| Formula | Space group | Case | Functional | m_e* [mₑ] |
|---|---|---|---|---|
| C4H6N2S2Sn | Pmmn | external pressure of 4 GPa | r2SCAN+rVV10+SOC | 0.83 |
| ScSiIO6 | P312 | - | DFT-r2SCAN | 0.78 |